DFT results

An ordered monolayer of the carboxylic acid C3H6O2 (R-COOH → RCOO* + H*, R = ethyl, H* on a surface anion) on clean (1̄11) surface of monoclinic ZrO₂ was studied in BEEF-vdW on rev-vdW-DF2 geometries (remark: not checked against measurements; a small difference, which magnifies errors), where its reaction energy per added molecule (on going from 2.25 to 4.51 per nm², negative if favourable) equals -1.1 eV.
Within r²SCAN+rVV10, an inhibitor layer of thiophene (bound by thiophene → C4H3S* + ½ H2) on clean (100)-oriented TiN surface (in-plane cell area 1.78 nm²) (remark: this method missed its lab check on layers' densities and losses; its electronic state is in doubt; this layer may not form) is found to have a reaction energy per added molecule (from 3.4 to 3.9 per nm²) of -0.35 eV and a reaction energy per added molecule (from 3.9 to 4.5 per nm²) of 0.14 eV.
An inhibitor layer of thiophene (bound by thiophene → C4H4S*) on bare Ru(0001) (1.57 nm² cell) was studied in optB88-vdW//r²SCAN+rVV10 (remark: r2SCAN+rVV10 missed its lab check on layers' densities and losses), where its reaction energy per added molecule (from 0 to 0.6 per nm²) equals -3.59 eV, its reaction energy per added molecule (from 0.6 to 1.3 per nm²) equals -3.38 eV and its reaction energy per added molecule (from 1.3 to 1.9 per nm²) equals -3.34 eV.
An inhibitor layer of trichloro(propyl)silane (bound by Si(nPr)Cl3 + H* → SiC3H7Cl2* + HCl) on a-Al₂O₃ with an OH site density of 7.2 sites/nm² (in-plane cell area 1.11 nm²) was studied in ωB97M-V//r²SCAN+rVV10 (remark: r2SCAN+rVV10 missed its lab check on layers' densities and losses; one patch of a glass that a learned potential made; the slab has a lower form), where its reaction energy per added molecule (from 0 to 0.9 per nm²) equals -1.17 eV, its reaction energy per added molecule (from 0.9 to 1.8 per nm²) equals -1.14 eV, its reaction energy per added molecule (from 1.8 to 2.7 per nm²) equals -0.86 eV and its reaction energy per added molecule (from 2.7 to 3.6 per nm²) equals -0.11 eV.
An ordered monolayer of the sulfonic acid C6H6O3S (R-SO3H → RSO3* + ½ H2, R = phenyl) on pristine (110) facet of W was studied in rev-vdW-DF2 (remark: not checked against measurements; a small difference, which magnifies errors), where its reaction energy per added molecule (on going from 3.54 to 4.04 per nm², negative if favourable) equals -3.8 eV and its reaction energy per added molecule (on going from 4.04 to 4.72 per nm², negative if favourable) equals -3.2 eV.
Within rev-vdW-DF2, an ordered monolayer of the sulfonic acid C8H18O3S (R-SO3H → RSO3* + ½ H2, R = octyl) on pristine (0001) facet of Co (remark: not checked against measurements; a small difference, which magnifies errors) is found to have a reaction energy per added molecule (on going from 3.17 to 3.81 per nm², negative if favourable) of -1.7 eV and a reaction energy per added molecule (on going from 3.81 to 4.76 per nm², negative if favourable) of -2.1 eV.
An inhibitor layer of acetylacetone (enol) (bound by Hacac + OH* → C5H7O2* + H2O) on methylated amorphous SiO₂ with 2.8 × 10¹⁴ Si-CH₃/cm² and 1.4 × 10¹⁴ OH/cm² (SiOCH model) (in-plane cell area 1.45 nm²) was studied in rev-vdW-DF2//r²SCAN+rVV10 (remark: r2SCAN+rVV10 missed its lab check on layers' densities and losses; another form might fill its gaps; one patch of a glass that a learned potential made; the slab may have a lower form; this layer may not form), where its reaction energy per added molecule (from 0 to 0.7 per nm²) equals 0.04 eV and its reaction energy per added molecule (from 0.7 to 1.4 per nm²) equals 1.33 eV.
Within optB88-vdW on rev-vdW-DF2 geometries, an ordered monolayer of the sulfonic acid C4H10O3S (R-SO3H → RSO3* + ½ H2, R = butyl) on pristine (111) facet of Cu (remark: not checked against measurements; a small difference, which magnifies errors) is found to have a reaction energy per added molecule (on going from 3.64 to 4.55 per nm², negative if favourable) of -1.9 eV and a reaction energy per added molecule (on going from 4.55 to 5.21 per nm², negative if favourable) of -0.9 eV.
Within optB88-vdW//r²SCAN+rVV10, an inhibitor layer of acetic acid (bound by AcOH + OH* → C2H3O2* + H2O) on a-TiO₂ with an OH site density of 4.1 sites/nm² (in-plane cell area 1.46 nm²) (remark: r2SCAN+rVV10 missed its lab check on layers' densities and losses; one patch of a glass that a learned potential made) is found to have a reaction energy per added molecule (from 0 to 0.7 per nm²) of -0.71 eV, a reaction energy per added molecule (from 0.7 to 1.4 per nm²) of -0.37 eV, a reaction energy per added molecule (from 1.4 to 2 per nm²) of -0.16 eV, a reaction energy per added molecule (from 2 to 2.7 per nm²) of -0.23 eV, a reaction energy per added molecule (from 2.7 to 3.4 per nm²) of -0.17 eV and a reaction energy per added molecule (from 3.4 to 4.1 per nm²) of -0.06 eV.
An ordered monolayer of the thiol C6H5F9S (R-SH → RS* + ½ H2, R = 1H,1H,2H,2H-perfluorohexyl) on pristine (110) facet of Mo was studied in r²SCAN+rVV10 on rev-vdW-DF2 geometries (remark: not checked against measurements; a small difference, which magnifies errors), where its reaction energy per added molecule (on going from 2.38 to 2.86 per nm², negative if favourable) equals -3.1 eV and its reaction energy per added molecule (on going from 2.86 to 3.58 per nm², negative if favourable) equals -2.9 eV.
Within rev-vdW-DF2, an ordered monolayer of the sulfonic acid C12H26O3S (R-SO3H → RSO3* + H*, R = dodecyl, H* on a surface anion) on clean (001) surface of monoclinic WO₃ (remark: not checked against measurements; a small difference, which magnifies errors; at one density or more, protons moved, so the layer isn't quite the equation's product) is found to have a reaction energy per added molecule (on going from 1.84 to 3.69 per nm², negative if favourable) of -2.3 eV.
Within optB88-vdW on rev-vdW-DF2 geometries, an ordered monolayer of the phosphonic acid C12H27O3P (R-PO(OH)2 → RPO3* + H2, R = dodecyl) on bare Ta(110) (remark: not checked against measurements; a small difference, which magnifies errors) is found to have a reaction energy per added molecule (on going from 3.72 to 4.35 per nm², negative if favourable) of -4.3 eV and a reaction energy per added molecule (on going from 4.35 to 5.21 per nm², negative if favourable) of -3.6 eV.
Within r²SCAN+rVV10, an inhibitor layer of pyrrole (bound by pyrrole + OH* → C4H4N* + H2O) on amorphous HfO2 with 6.7 OH per nm² (1.19 nm² cell) (remark: this method missed its lab check on layers' densities and losses; one patch of a glass that a learned potential made; the full layer is unfavourable at 200 °C and 100 Pa) is found to have a reaction energy per added molecule (from 2.5 to 3.3 per nm²) of 0.51 eV and a reaction energy per added molecule (from 3.3 to 4.2 per nm²) of 1.24 eV.
An ordered monolayer of the phosphonic acid C7H9O3P (R-PO(OH)2 → RPO3H* + H*, R = benzyl, H* on a surface anion) on bare Cu2O(111) was studied in rev-vdW-DF2 (remark: not checked against measurements; a non-stoichiometric surface may be more stable; a small difference, which magnifies errors; at one density or more, not every molecule is bonded to the surface; at one density or more, protons moved, so the layer isn't quite the equation's product; at one density or more, includes a rearrangement of the surface), where its reaction energy per added molecule (on going from 3.23 to 4.84 per nm², negative if favourable) equals -1.4 eV.
Within BEEF-vdW on rev-vdW-DF2 geometries, an ordered monolayer of the thiol C4H10S (R-SH → RS* + ½ H2, R = butyl) on bare Pt(111) (remark: not checked against measurements; a small difference, which magnifies errors) is found to have a reaction energy per added molecule (on going from 3.75 to 4.28 per nm², negative if favourable) of -0.8 eV and a reaction energy per added molecule (on going from 4.28 to 5.00 per nm², negative if favourable) of -0.9 eV.
Within rev-vdW-DF2//r²SCAN+rVV10, an inhibitor layer of butanal (bound by butanal + H* → C4H9O*) on OH- and NH-terminated β-Si₃N₄(0001) (6.0 OH/nm², 6.0 NH/nm²) (in-plane cell area 1.50 nm²) (remark: r2SCAN+rVV10 missed its lab check on layers' densities and losses; the slab has a lower form; this layer may not form) is found to have a reaction energy per added molecule (from 0 to 0.7 per nm²) of -0.76 eV, a reaction energy per added molecule (from 0.7 to 1.3 per nm²) of -0.77 eV, a reaction energy per added molecule (from 1.3 to 2 per nm²) of -0.79 eV, a reaction energy per added molecule (from 2 to 2.7 per nm²) of -0.57 eV, a reaction energy per added molecule (from 2.7 to 3.3 per nm²) of -0.50 eV and a reaction energy per added molecule (from 3.3 to 4 per nm²) of -0.37 eV.
An inhibitor layer of butanethiol (bound by BuSH + Cl* → C4H9S* + HCl) on Si(100) (2×1) reconstructed surface with every dimer atom capped by one Cl (in-plane cell area 1.18 nm²) was studied in r²SCAN+rVV10 (remark: this method missed its lab check on layers' densities and losses; this layer may not form), where its reaction energy per added molecule (from 0 to 0.8 per nm²) equals 0.08 eV, its reaction energy per added molecule (from 0.8 to 1.7 per nm²) equals 0.08 eV, its reaction energy per added molecule (from 1.7 to 2.5 per nm²) equals -0.02 eV, its reaction energy per added molecule (from 2.5 to 3.4 per nm²) equals 0.11 eV, its reaction energy per added molecule (from 3.4 to 4.2 per nm²) equals 0.11 eV and its reaction energy per added molecule (from 4.2 to 5.1 per nm²) equals 0.32 eV.